Calculated properties

1. regular Si-Si bond with added H near the interface of SiO2 on Si(001), z = 0.2 Å into amorphous SiO2, with z = 0 at interface 2: HISS (remark: one site in one model; a metastable level in HSE06; the passivant doesn't stay bonded at the defect; the defect moves or rebonds away from this site; the same calculation in HSE06 missed its lab check) defect level (+1/0) above EV of silicon 0.93 eV, defect level (0/-1) above EV of silicon 1.22 eV
2. O vacancy near an interface of the HfO2/SiO2/Si(001) stack, in amorphous HfO2, 1.1 Å from the first SiO2/HfO2 interface (interface 2), site coordinated by 3 Hf: HISS (remark: one site in one model; a metastable level in HSE06; the same calculation in HSE06 missed its lab check) defect level (+1/0) above EV of silicon 1.12 eV